fluorinated (111) surface of cubic bixbyite Y2O3, 3.1 F atoms/nm², reaction Y* + F* + Ga(NMe2)3(g) → Y(NMe2)* + GaF(NMe2)2(g) at a top Y atom (originally bonded to 3 O and 3 F), surface unit cell of 1.94 nm² by rev-vdW-DF2//r2SCAN+rVV10 (remark: not checked against measurements) → ΔE of ligand uptake 1.32 eV